* Cu3Au-type ScIr$_3$: r2SCAN + Boltzmann transport (remark: this method missed its lab check; the mean free path is too short for Boltzmann transport to be reliable) phonon-limited electron mean free path at 295 K, calculated as ρλ divided by the phonon-limited resistivity 2.95 nm, electronic mean free path at 295 K, weighted by contribution to the current 3.74 nm
* O(2×1)/Mo(110) with threefold-hollow adsorption at θ_O = 0.5, O atom (bonded to C, and to 2 Mo of the surface) of intact adsorbed acetylacetone (enol), coverage 0.89 per nm²: r2SCAN ΔSCF on r2SCAN+rVV10 geometries (remark: not checked against measurements; at best metastable, as a reacted form is lower) core-level O 1s binding-energy shift (relative to O bonded to C in gaseous Hacac, after adding the adsorbate-free surface's work function) -0.03 eV, initial-state part of the O 1s shift (relative to O bonded to C in gaseous Hacac, after adding the adsorbate-free surface's work function) 2.83 eV, final-state (screening) part of the O 1s shift (relative to O bonded to C in gaseous Hacac, after adding the adsorbate-free surface's work function) -2.86 eV
* amorphous TiO$_2$ with 4.1 OH/nm², reaction MoCl5 → MoCl4* + Cl* at a full inhibitor layer of 3-hexyne (bound by hexyne + H* → C6H11*; 2.7 per nm²), less one molecule per cell,, 1.46 nm² cell: rev-vdW-DF2//r2SCAN+rVV10 (remark: not checked against measurements; an unconfirmed saddle; one patch of a glass that a learned potential made) TS energy relative to separated reactants -0.84 eV, E$_{TS}$ − E$_{IS}$, with the adsorbed state as initial state (IS) 0.32 eV, ΔE‡ shift of the TS level by the inhibitor (inhibited − uninhibited, best site on each) 0.27 eV
* dissociation of adsorbed CH$_2$NH$_2$ into adsorbed CH$_2$NH and an adsorbed H atom on Al-terminated γ-TiAl(110): harmonic transition-state theory on r2SCAN+rVV10//rev-vdW-DF2 (remark: the same calculation in rev-vdW-DF2 missed its lab check on barriers; the slab's lower magnetic state isn't used) decadic logarithm of the forward rate coefficient in s⁻¹ at 200 °C 3.0, decadic logarithm of the forward rate coefficient in s⁻¹ at 300 °C 4.8, decadic logarithm of the forward rate coefficient in s⁻¹ at 400 °C 6.0, log10 k$_b$ (s⁻¹ per site, unit coverages) at 300 °C 0.2
* adsorbate-free wurtzite-type ZnO(10$\bar{1}$0), Hf atom (in C4H12HfN2; bonded to 2 N, and to 3 O of the surface) of the adsorbed product of the step Hf(NMe2)3* → Hf(NMe2)2* + NMe2* (earlier: Hf(NMe2)4 dissociates at its bond to NMe2), coverage 0.75 per nm²: r2SCAN+rVV10 (remark: the product may have lower forms) minimum bond distance r$_{min}$(Hf–N) 2.31 Å, maximum bond distance r$_{max}$(Hf–N) 2.32 Å, d$_{min}$(Hf_ads–O_surf) 1.92 Å, max. Hf-O bond length (adsorbate-substrate) 2.04 Å, height z (z = 0 at the top heavy atom of the adsorbate-free surface) 0.2 Å
* polar orthorhombic (Pca21) Hf0.5Zr0.5O2 with Zn on 9.38% of the cation sites and compensating vacancies on 4.69% of the O sites, stress-free, one quasi-random Zr15Hf14Zn3O61 cell, single domain, axis 1 the long one and 3 along the polarization as counted from fluorite: r2SCAN+rVV10 (remark: not checked against measurements; linear only in small strains) e$_{33}$ -0.75 C/m2, e$_{31}$ 0.03 C/m2, e$_{32}$ -0.93 C/m2, e$_{15}$ 0.14 C/m2, e$_{24}$ 0.70 C/m2
* CH$_3$CH$_2$CH* → CH$_3$CH$_2$C* + H* step on the Si-terminated PtSi(011) slab (axes b < a < c): harmonic transition-state theory on r2SCAN+rVV10//rev-vdW-DF2 (remark: the same calculation in rev-vdW-DF2 missed its lab check on barriers) decadic logarithm of the forward rate coefficient in s⁻¹ at 200 °C -2.8, decadic logarithm of the forward rate coefficient in s⁻¹ at 300 °C 0.0, decadic logarithm of the forward rate coefficient in s⁻¹ at 400 °C 2.0
* 4H-SiC, O$_\text{C}$-O$_\text{C}$ associate, 4H polytype, charge +1, spin 1/2, on the hexagonal site of C and the hexagonal site of C, about C1 symmetry: HSE06 (remark: this charge is never the stable one) combined contribution of all carbon atoms to the net spin magnetisation 0.23 electrons, combined contribution of all oxygen atoms to the net spin magnetisation 0.09 electrons, combined contribution of all silicon atoms to the net spin magnetisation 0.69 electrons
* TlBi2 (space group P6/mmm), r2SCAN structure: r2SCAN with spin–orbit coupling (remark: without dispersion, so weakly bound layers or chains may lie too far apart; the lattice has imaginary phonons at 295 K in one or more functionals) average Fermi velocity 9.98 ×10⁵ m/s
* WAl$_5$ (space group P6$_3$22), (10$\bar{1}$1) surface, outer planes as cut: Al/W/Al/W at depths of 0.0/0.3/0.6/0.9 Å: optB88-vdW//rev-vdW-DF2 (remark: not checked against measurements) workfunction 4.46 eV
* amorphous HfO$_2$ with 6.7 OH/nm², reaction C5HF6O2* + H* → Hhfac at a full inhibitor layer of hexafluoroacetylacetone (enol) (bound by Hhfac + OH* → C5HO2F6* + H2O; 2.5 per nm²), 1.19 nm² cell: transition-state theory on HSE06-D3(BJ)//r2SCAN+rVV10 (remark: r2SCAN+rVV10 missed its lab check on layers' densities and losses; one patch of a glass that a learned potential made) log₁₀ of the net reaction rate per surface site (s⁻¹) at 150 °C, side reactions ignored -6.9, log₁₀ of the net reaction rate per surface site (s⁻¹) at 250 °C, side reactions ignored -3.0, log₁₀ of the net reaction rate per surface site (s⁻¹) at 350 °C, side reactions ignored -0.4, log₁₀ of the net reaction rate per surface site (s⁻¹) at 450 °C, side reactions ignored 1.5
* the gas-phase ion-pair formation e⁻ + Zn(CH2tBu)Cl → Zn(CH2tBu)⁺ + Cl⁻ + e⁻: B2GP-PLYP-D3(BJ)//ωB97X-D3(BJ) (remark: not checked against measurements) thermodynamic threshold (T = 0 K) 7.77 eV
* one Ta atom on a free-standing pristine MoTe$_2$ monolayer with the trigonal prismatic 1H structure, where it lands, in a periodic sheet of 63 atoms: r2SCAN+rVV10 highest occupied molecular orbital (HOMO) energy with respect to the vacuum on the atom's side of the sheet -4.42 eV, E$_{LUMO}$ vs. vacuum level on the side with the atom -3.81 eV
* sinoite (Si$_2$N$_2$O), Fe$_\text{Si}$, in its lowest form at each charge: DD-r2SCAN (remark: the supercell may bias an open shell's anisotropy; not checked against measurements) algebraically smallest eigenvalue of P$_{ij}$, the elastic dipole tensor, in the -2 charge state with E$_F$ at the valence-band edge (positive if the crystal expands) 9.1 eV, middle eigenvalue of the elastic dipole tensor, charge state -2, E$_F$ at the valence band maximum (positive for lattice expansion) 15.4 eV, largest principal elastic dipole component, q = -2, Fermi level referenced to and set at the VBM (positive sign for lattice dilation) 20.9 eV
* splitting of chemisorbed CH$_2$NCH into adsorbed CHNCH and a hydrogen adatom on Si-terminated MoSi$_2$(112) with the tetragonal structure: r2SCAN+rVV10//rev-vdW-DF2 (remark: not checked against measurements; the surface itself rearranges) reaction energy at infinite separation of the adsorbed species 0.32 eV
* C1 (CaF2-type) CoSi$_2$ with Ta substituted on Si sites at the Σ11 (113)[1$\bar{1}$0] symmetric tilt grain boundary, one solute atom per 0.94 nm²: r2SCAN (remark: not checked against measurements; the host has moments that may be an artifact; the fracture surfaces are metastable) effect of solute on work of separation, per solute atom, Rice-Wang (positive = cohesion-enhancing, negative = embrittling), without solute rearrangement to other surface sites 0.28 eV, ΔW$_{sep}$ (solute at its as-cleaved surface site) 0.05 J/m^2, segregation energy at the free surface without solute redistribution after cleavage, zero at a substitutional site in bulk CoSi$_2$ (negative = segregates) -0.30 eV
* P(SH)$_2$⁻ formation through loss of neutral SH in DEA to gaseous P(SH)$_3$: B2GP-PLYP-D3(BJ)//ωB97X-D3(BJ) (remark: not checked against measurements) thermodynamic threshold (T = 0 K) 0.91 eV
* anatase TiO$_2$:Hf (3 Hf_Ti per 8 f.u.), one quasi-random cell, stress-free, space group P2, the ideal anatase cell's axes a ≤ b: LDA (remark: the same calculation in r2SCAN+rVV10 missed its lab check) wavenumber of the soft transverse optical phonon polarised along a 41 1/cm, soft TO mode frequency for E ∥ b 41 1/cm, frequency of the soft mode polarized along c 287 1/cm, soft-mode fraction of the ionic dielectric constant along a 0.12, proportion of the ionic dielectric response along b arising from the soft phonon 0.12, c-axis soft-mode contribution normalized to the c-axis ionic dielectric constant 0.28
* breakdown of COOH already adsorbed on Al/Ir-terminated IrAl(110) into CO* and OH*: optB88-vdW//rev-vdW-DF2 (remark: not checked against measurements) reaction energy at infinite separation of the adsorbed species -0.87 eV
* gaseous MeC≡CMe, name: 2-butyne: ωB97X-D3(BJ) C–H bond length 1.093 Å, smallest carbon-carbon bond distance 1.200 Å, longest C–C bond 1.465 Å
* the second intermediate in the aqueous cleavage of the Ga-P bond of Ga(OH)2(H2O)-PH2 (a cluster model of GaP) by H3PO4, 3 further explicit waters, etchant at 1 mol/L, a path on which the metal first binds the new group; at this point: with the bond whole and a new group other than water on the metal: ωB97M-V/SMD//B3LYP-D4 WBI of the Ga–P bond to the leaving group 0.46, intrinsic atomic orbital (IAO) charge on the Ga center 1.21 e, leaving P atom charge (IAO) 0.24 e
* monoclinic ZrO$_2$ (space group P2$_1$/c), C$_\text{O}$, charge -1, spin 1/2, on the O site with 4 Zr at a mean 2.21 Å, about C1 symmetry, nucleus: O with 3 Zr at 2.05 to 2.17 Å, 2.96 Å from the atom with the most spin: DD-PBE0 on HSE06 geometries (remark: this charge is never the stable one) isotropic ¹⁷O HFCC -6.47 MHz, anisotropic ¹⁷O hyperfine coupling constant b (A∥ = a + 2b) -3.53 MHz, ¹⁷O NQCC -0.65 MHz, Voronoi atomic spin population ρ 0.023 electrons
* the gas-phase reaction Hf(MeCp)2Me(OMe) + NH3 → Hf(MeCp)2(NH2)(OMe) + CH4: CCSD(T)//PBE0-D3(BJ) (remark: not checked against measurements; the barrier from the reactants' complex may be much higher) H$_{TS}$ − ΣH(separated reactants) at 298 K, one step 99.3 kJ/mol
* gaseous Ga(OEt), name: ethoxogallium: PBE0-D3(BJ)//ωB97X-D3(BJ) (remark: not checked against measurements) ionisation energy (vertical) 9.00 eV, first adiabatic ionization energy 8.70 eV